Simulation summary

Q: What does r2SCAN give for orthorhombic Sr2Y2Cu2SeSTe4 (Amm2, #38)?
A: The mean distance from S to its 2 nearest neighbours is 2.467 Å.